First-principles data

Task: estimate the mBEEF result for Ca3PdGa3Ge2 (space group P31m).
Answer: electronic DOS in a window of about ±0.4 eV centered on the Fermi energy 0.313 states/eV per atom

Q: What does LDA give for Al substituting for Mg (AlMg) in MgWRh6 (space group P4/mmm) (1 in 4)?
A: The electronic DOS in a window of about ±0.4 eV centered on the Fermi energy is 0.840 states/eV per atom.